[HSE06-D3(BJ)//r2SCAN+rVV10] clean AlN(10-10), neutral Sb atom on N's site, 1.23 nm² cell (remark: r2SCAN+rVV10 missed its lab check; includes a rearrangement of the surface): E_seg(6→surface), negative = favourable = -6.52 eV, total-energy difference E_2nd layer − E_6th layer = -4.30 eV, E_seg(6→3), negative = favourable = -0.78 eV, fourth-layer segregation energy, referenced to the sixth layer, negative if favourable = -0.27 eV